crystal & space group & case & theory & remark & result \\
\hline
a single Al adatom on Pt(100) & - & - & PBEsol & the same calculation in r2SCAN+rVV10 missed its lab check on metal adatoms & atomic adsorption energy with respect to the isolated atom (negative means binding) -6.336 eV \\
gas-phase protonolysis TS for SiCl(CH$_{3}$)$_{3}$ + PH$_{3}$ → CH$_{3}$Si(CH$_{3}$)$_{2}$PH$_{2}$ + HCl & - & step 1 of 2 along the singlet reaction coordinate & ωB97X-D3(BJ) & - & d(H–Cl) for the bond formed by the reaction 2.98 angstrom; Mayer bond order of the H–Cl bond formed in the reaction 0.00 \\
As at the coincidence boundary between Mo (001) and TiN (001) & - & solute replacing Mo, d = 1.8 Å from the interface plane, solute density 1/0.79 nm⁻², coincidence cell 8:9, twist 45°, ε(TiN) = -0.7%, -0.7% & r²SCAN & not checked against measurements; an idealized interface, with no sites tried inside the TiN & ΔE$_{seg}$ (bulk Mo substitutional reference, negative = exothermic segregation) -2.22 eV \\
InGaZnO4 & P2/m & Mg on Zn's site next to N on O's site, with its cations ordered, on the O site with 2 Ga + 2 Zn neighbours at a mean 2.03 Å, net spin 1 μB at charge +2 and 0 μB at charge +1, in a metastable form at charge +2 & DD-r2SCAN + one-dimensional multiphonon theory with HSE06 coupling & one charge is never the lowest (negative U); the pair isn't bound at some charges; other routes probably dominate; depends on where the coupling is taken; such values missed their lab check badly, and real capture can be far faster & σ$_{n}$(T = 300 K) for direct multiphonon capture of an electron at a defect of charge +2 2.3e-16 cm² \\
amorphous indium gallium zinc oxide with an atomic ratio of In:Ga:Zn = 5:1:6 & - & O atom (bonded to 1 In and 2 Zn; 3.54 Å from the defect) at interstitial H (charge +1; as a hydroxyl; nearest metals In at 2.6 Å, In at 2.6 Å, Zn at 2.7 Å, Zn at 2.7 Å and In at 3.0 Å) & HSE06 on r2SCAN geometries & such values missed their lab check; a learned potential made the glass & ¹⁷O quadrupole coupling constant (C_Q) 4.06 MHz \\
thermal ALD sequence Ni(Me-amd)2 → SiHCl$_{3}$ → H$_{2}$ for NiSi on NiSi(111) with mixed Ni/Si termination & - & doses: 10 Pa for 2 s then 100 Pa for 10 s then 100 Pa for 10 s, with 5 s purges, Me-amd: N,N'-dimethylacetamidinate & a mean-field microkinetic model on optB88-vdW//rev-vdW-DF2 (worse than guessing on published processes) & this model missed its lab check; growth from the precursor alone may be false; the precursor already loosens a ligand as it lands; the model has no sink for the precursor's carbon, so any that stays limits growth; unlimited, CVD-like growth from an endless supply of gas, off the film's composition, with solid C favoured; the precursor alone deposits more if its residues can form a compound & net Ni loading per cycle at T = 200 °C 1.6 atoms/nm²; net Si loading per cycle at T = 200 °C 0.00 atoms/nm² \\
gas-phase dissociative ionization e⁻ + NbPhF4 → NbPhF3⁺ + F + 2 e⁻ & - & - & PBE0-D3(BJ)//ωB97X-D3(BJ) & not checked against measurements & thermodynamic threshold energy at 0 K 12.26 eV \\
the reaction MoO2Br2* → MoOBr2* + O* on Si-terminated Mo3Si(110) precovered with 7.4 Cl per nm² & - & 1.35 nm² cell & harmonic transition-state theory on RPBE//rev-vdW-DF2 & the saddle has no imaginary mode on a rigid slab; the layer rearranges into a higher form than its reference, and a lower one may exist; may be too fast, as any rise to the separated fragments isn't counted & common logarithm of the reaction probability per surface collision from the gas phase at 300 °C, layer blocking not included -25.1 \\
F/Ru(0001) adlayer & - & F areal density 5.2 atoms nm⁻² & rev-vdW-DF2 & this method missed its lab check on pure metals & E$_{ads}$ per F atom vs. gas-phase HF − ½ H$_{2}$, negative when exothermic -0.45 eV \\
amorphous In-Ga-Zn oxide (In:Ga:Zn = 3:1:2) & - & Ga atom (bonded to 4 O; to 5 O without the defect; 2.14 Å from the defect) at an O vacancy (charge +2; the missing O was bonded to 2 In, 1 Ga and 1 Zn; nearest metals In at 2.0 Å, Ga at 2.1 Å, In at 2.6 Å, Zn at 2.8 Å and Zn at 3.2 Å) & r²SCAN & such values missed their lab check; a learned potential made the glass; includes a lasting rearrangement of the glass & ⁷¹Ga quadrupole coupling constant (C_Q) 20.1 MHz; electric-field-gradient (EFG) asymmetry η 0.74 \\
bare SrO-terminated tetragonal SrTiO$_{3}$(001) & - & etch step SF4(g) → F (on 2 Sr) + F (on 3 Sr and 1 Ti) + SF2 (on 2 O and 2 Sr), with the surface's Ti-O, Sr-O and Sr-O parted (SF4 breaking its S-F bond), 1.21 nm^2 surface supercell & r2SCAN+rVV10 & not checked against measurements & ΔE from the separated reactants to the product -4.87 eV \\
Ga segregated at the Σ9 (221)[1$\bar{1}$0] symmetric tilt grain boundary in fcc Cu & - & Cu substitutional site, 3.4 Å off the boundary plane, 1 solute/0.77 nm² & r²SCAN & this method missed its lab check & ΔE$_{seg}$ (bulk Cu substitutional reference, negative = exothermic segregation) 0.05 eV \\
zinc-blende GaAs & F$\bar{4}$3m, No. 216 & Ag substitutional on Ga (AgGa), net spin moment: 2 μB for charge 0, 1 μB for charge -1 & r²SCAN & - & mass-weighted displacement ΔQ between charge states 0 and -1 1.72 amu^½ Å; max. atomic displacement, 0/-1 0.06 angstrom \\
an extra Mo atom in amorphous SiOₓ with x = 1.75 & - & charge +1, Fermi level at mid-gap, mean over cells' lowest sites & PBEsol on r2SCAN geometries & not checked against measurements; the glass is a bond-switching model & heat of solution relative to bulk Mo 5.89 eV; solution energy relative to an isolated Mo atom -1.22 eV \\
monoclinic ZrO$_{2}$ & - & pair made of a Nb substitutional on Zr and a vacancy on the O sublattice (NbZr–VO), charge +2, spin 1/2, on the O site with 3 Zr at a mean 2.09 Å, about C1 symmetry, nucleus: O with 1 Nb at 1.93 Å and 2 Zr at 2.18 to 2.24 Å, 1.93 Å from the atom with the most spin & HSE06 & - & smallest-magnitude principal value of the ¹⁷O hyperfine tensor -3.02 MHz; ¹⁷O A-tensor eigenvalue of intermediate magnitude 3.99 MHz; largest-magnitude principal value of the ¹⁷O hyperfine tensor 8.79 MHz; core-polarization contribution to the ¹⁷O isotropic hyperfine coupling constant -1.00 MHz \\
bare Ir(111) & - & O atom (in C3NiO3; bonded to C; O-C 1.14 Å) of the adsorbed product of the step Ni(CO)4 → Ni(CO)3* + CO*, coverage 0.98 per nm² & PBEsol ΔSCF on r2SCAN+rVV10 geometries & its lab check passed, but had no case like this; the product may have lower forms; a charge-transfer final state, so the main line may lie higher & O 1s binding energy (referenced to the Fermi level, calibrated to one measured line) 532.54 eV \\
the first transition state in the aqueous cleavage of the Ge-O bond of Ge(GeH3)2(OH)-OGeH3 (a cluster model of germanium's native oxide) by HF & - & 3 further explicit waters, etchant at 1 mol/L, associative path; at this point: Ge-F forms and H transfer & B3LYP-D4/C-PCM & - & d(Ge–O) for the bond to the leaving group 1.884 angstrom; magnitude of the imaginary frequency ν‡ 552 cm-1; bond-forming Ge–F distance 2.203 angstrom; angle between the incoming and leaving groups at the reaction center 84 deg \\
LiF & Fm$\bar{3}$m, No. 225 & brittle cleavage parallel to the (100) crystallographic plane, cleavage across an interplanar gap of 1.99 Å, exposing Li and F atoms on each side & r²SCAN & not checked against measurements; may be a few % off, from the grid & peak tensile stress in unrelaxed cleavage 8.89 GPa; separation δ at maximum traction 0.45 angstrom \\
cleavage by HF with H$_{3}$PO$_{4}$ of the Si–N bond of Si(OSiH$_{3}$)(NH$_{2}$)$_{2}$–NHSiH$_{3}$, a silicon oxynitride cluster, in aqueous medium & - & associative reaction path, 1 M etchant as a preformed complex, 3 added explicit waters & B3LYP-D4/C-PCM & this method missed its lab check; probably overstates the barrier, as another protonated group would leave first; another of the molecules may react from a side branch more easily; ωB97M-V's Si-N barriers are far below those from measured etch rates & Gibbs free energy increase at 25 °C between the two points that define the ωB97M-V barrier 78.7 kJ mol⁻¹ \\
Ge-Si bond breaking by H2O, with assistance from NH$_{3}$, in the water-solvated GeH$_{3}$-SiH$_{3}$ cluster model of SiGe & - & microsolvated by 3 additional H2O, c(etchant) = 1 mol/L, direct path without an adduct & r2SCAN-D4/SMD//B3LYP-D4 & this method missed its lab check; rough, as its top isn't a saddle; ωB97M-V's barriers for Ge and SiGe are far above those from measured etch rates & effective activation Gibbs energy at 25 °C (maximum rise above the lowest preceding minimum, reactants included) 151.3 kJ mol⁻¹; log₁₀(k$_{TST}$/s⁻¹) per bond (25 °C, [etchant] = 1 M) -13.7 \\
an extra N atom in amorphous Ir45Ta55 & - & in one cell, at the most stable site, with nearby atoms Ta 2.07, Ta 2.08, Ta 2.16, Ta 2.21, Ta 2.29, Ta 2.42 Å away & r²SCAN & a learned potential made the glass & wavenumber of the lowest of three localised nitrogen modes in a rigid host 392 cm-1; median of the three nitrogen vibration frequencies in the frozen-host approximation 469 cm-1; wavenumber of the highest of three localised nitrogen modes in a rigid host 673 cm-1 \\
rupture of the Si–N linkage upon HF$_{2}$⁻ attack on Si(NHSiH$_{3}$)$_{2}$(NH$_{2}$)–NHSiH$_{3}$ (a molecular model of silicon nitride) in aqueous media & - & explicit solvation by 3 further H2O, 1 mol dm⁻³ etchant, by an associative mechanism & ωB97M-V/C-PCM//B3LYP-D4 & this method missed its lab check & Int3 adduct free energy vs. free reactants (25 °C) 56.0 kJ mol⁻¹; free energy of the adduct INT4 relative to the isolated reactants at 25 °C 27.0 kJ mol⁻¹ \\
As on Si's site near the interface of pseudomorphic Si0.75Ge0.25 on Si(001) & - & 2.1 Å into the Si0.75Ge0.25 from interface 1, at a site bonded to 4 Si, Fermi level at the VBM of Si0.75Ge0.25, against grey As and Si & r²SCAN & one site in one model; not checked against measurements & E$_{f}$ (q = +1) 0.01 eV \\
CoCl$_{2}$* → CoCl* + Cl* on Co-precovered Al/Co-terminated CoAl(110) (17.6 Co/nm²) & - & cell cross-section 0.91 nm^2 & optB88-vdW//rev-vdW-DF2 & the same calculation in rev-vdW-DF2 missed its lab check on clean surfaces' barriers; the barrier may be too high, as the path starts above the reactants' lowest state; the clean surface's value is doubtful & difference in gas-referenced transition-state energy between the covered and clean surfaces (covered − clean) -0.55 eV \\
alpha-WB & I4$_{1}$/amd, No. 141 & monocrystalline with (100) top facet, current flow along [010], zero surface specularity & r2SCAN + a Boltzmann size-effect model & not checked against measurements; its bulk resistivity comes from a calculation that missed its lab check & thin-film resistivity at 295 K and 5 nm thickness 24.3 uOhm cm; thin-film resistivity at 295 K and 10 nm thickness 18.8 uOhm cm; thin-film resistivity at 295 K and 20 nm thickness 15.9 uOhm cm \\
hydroxylated anatase TiO2(001), with 4.7 terminal OH per nm² & - & surface Ti atom (bonded to 5 O, and to O of the adsorbate; 1.6 Å below the adsorbate-free surface's top heavy atom; one of 2 alike) beside reacted MeSO3H (split into CH3O3S (on Ti) and H (on O)), coverage 0.78 per nm² & HSE06 ΔSCF on r2SCAN+rVV10 geometries & its lab check passed, but had no case like this; the real surface's full reconstruction is left out; its calibration, in a metal, may not carry over; other products may be lower; less sure for a transition metal in a compound & Ti 2p3/2 binding energy (referenced to the vacuum level of the adsorbate-free surface, calibrated to one measured line) 463.90 eV \\
rutile TiO2 with 1 Sc for Ti and 1 V for Ti in 16 formula units & - & lowest arrangement found, stress-free, space group Cm, the ideal rutile cell's axes a ≤ b, single domain at 0 K and fixed strain & PBEsol & the same calculation in r2SCAN+rVV10 missed its lab check; the cell is polar, so this may be a frozen ferroelectric's response; undoped rutile TiO2 comes out much too soft & orientationally averaged static dielectric constant 315; ε$_{a}$(0) 260; static ε$_{r}$ along b 260; static relative permittivity along the c axis 425 \\
amorphous In-Ga-Zn oxide (In:Ga:Zn = 1:1:2) & - & O atom (bonded to 2 In and 2 Zn; 3.27 Å from the defect) at an O vacancy holding two H (charge 0; as two H on metals; the missing O was bonded to 1 In, 1 Ga and 2 Zn; nearest metals In at 2.1 Å, Zn at 2.1 Å, Zn at 2.1 Å, Ga at 2.5 Å and Zn at 3.4 Å) & r²SCAN & not checked against measurements; a learned potential made the glass; with the core hole its sign may differ & initial-state O 1s core-level shift (CLS) from the mean O binding energy in the defect-free film -0.26 eV; initial-state chemical shift of the O 1s XPS binding energy from the same atom's defect-free value 0.02 eV \\
free-standing ($\bar{1}$11) slab of monoclinic (P21/c) ZrO$_{2}$ with 6 cation layers & - & with 2 H2O taken up on each face, doped with 1 Ge for Zr per 44 Å² cell, dopants in the outermost cation layer & PBEsol on r2SCAN+rVV10 geometries & not checked against measurements; sensitive to the arrangement of H & change in the vacuum level difference across the slab relative to the undoped slab (surface closer to the dopants minus surface farther away) -0.44 eV \\
bilayer of H-WSeTe (Se-W-Te from the bottom) on H-WSeTe (Te-W-Se from the bottom) in AbA AcA stacking & - & stacking listed bottom to top, anions in uppercase & optB86b-vdW & not checked against measurements; sensitive to the choice of valence shells & energy difference ΔE with respect to the AbA BaB stacking order 79.13 meV per unit cell; vertical distance between the nearest atomic planes of adjacent layers 3.745 angstrom \\
alpha-Al$_{2}$O$_{3}$ & - & Os substitutional on Al (OsAl), charge 0, spin 1/2, about C3 symmetry, nucleus: Al with 6 O at 1.85 to 1.99 Å, 3.55 Å from the atom with the most spin, mean of 3 alike & PBEsol on HSE06 geometries & - & e²qQ/h of ²⁷Al -3.49 MHz; spin density integrated over the atom's Voronoi cell 0.002 electrons \\
vapor-phase conversion of RhCl3 to Rh(N(CH3)2)Cl2 by ligand exchange with SiH3N(CH3)2 (byproduct SiH3Cl) & - & - & ωB97M-V//ωB97X-D3(BJ) & not checked against measurements; the saddle lies below the separated products; a ground state's spin is unsure; part of the path wasn't followed, so the barrier may be higher & relative enthalpy ΔH of the singlet TS at 298 K (separated reactants as zero) -116.8 kJ mol⁻¹ \\